Simulation summary

PET-MAD-S 1.6 (machine-learned potential) predicts that hexagonal ditungsten nitride (space group P6$_{3}$/mmc, No. 194) (+3% biaxial strain in the (10-10) plane) has a minimum optical phonon frequency ω$_{min}$ at the Γ point (imaginary modes negative) of 75.94 1/cm. PET-MAD-S 1.6 (machine-learned potential) predicts that monoclinic Ag$_{2}$ScPd$_{2}$ (space group C2/m, No. 12) has a minimum optical phonon frequency ω$_{min}$ at the Γ point (imaginary modes negative) of 104.1 1/cm. PET-OMat-S (machine-learned potential) gives VNi5 (space group C2/m) (+1.5% uniaxial strain along [001], other dimensions held) a minimum optical phonon frequency ω$_{min}$ at the Γ point (imaginary modes negative) of 169.7 1/cm. MACE-MPA-0 (machine-learned potential) gives tetragonal CrCu$_{5}$ (space group P4/mmm, No. 123) (remark: not the ground state) a minimum optical phonon frequency ω$_{min}$ at the Γ point (imaginary modes negative) of 78.49 1/cm. r2SCAN+rVV10 gives rhombohedral Pb$_{3}$Zn$_{2}$Se$_{5}$ (space group R3m, No. 160) (+1% biaxial strain in the (0001) plane) a minimum optical phonon frequency ω$_{min}$ at the Γ point (imaginary modes negative) of 20.59 1/cm. DFT (r2SCAN) gives cadmium germanium diphosphide chalcopyrite (-0.5% uniaxial strain along [001]) a minimum optical phonon frequency ω$_{min}$ at the Γ point (imaginary modes negative) of 64.59 1/cm. DFT (PBEsol) predicts that trigonal ordered Cd$_{0.875}$Hg$_{0.125}$S (space group P3m1, No. 156) has a minimum optical phonon frequency ω$_{min}$ at the Γ point (imaginary modes negative) of 18.31 1/cm. hybrid DFT (HSE06) predicts that Heusler FeCo$_{2}$Ge (space group Fm$\bar{3}$m, No. 225) (-0.8% uniaxial strain along [111]) has a minimum optical phonon frequency ω$_{min}$ at the Γ point (imaginary modes negative) of 204.3 1/cm. SevenNet-0 (machine-learned potential) gives orthorhombic In$_{3}$GaAl$_{2}$Sb$_{6}$ (space group Pmm2, No. 25) a minimum optical phonon frequency ω$_{min}$ at the Γ point (imaginary modes negative) of 32.04 1/cm. PET-OMat-S (machine-learned potential) predicts that orthorhombic ordered Mg$_{0.75}$Cd$_{0.25}$O (space group Pmm2, No. 25) has a minimum optical phonon frequency ω$_{min}$ at the Γ point (imaginary modes negative) of 77.76 1/cm, a direction-averaged lattice contribution to the thermal conductivity at 300 K of 7.245 W/(m K) and a directionally averaged lattice thermal conductivity at 300 K without isotope scattering of 7.353 W/(m K). SevenNet-l3i5 (machine-learned potential) gives monoclinic Cu$_{2}$MgSiSeTe$_{3}$ (space group Cm, No. 8) a minimum optical phonon frequency ω$_{min}$ at the Γ point (imaginary modes negative) of 50.40 1/cm. DFT (r2SCAN) predicts that hexagonal CuIn (space group P6$_{3}$/mmc, No. 194) (+3% uniaxial strain along [1-100]) has a minimum optical phonon frequency ω$_{min}$ at the Γ point (imaginary modes negative) of 102.2 1/cm.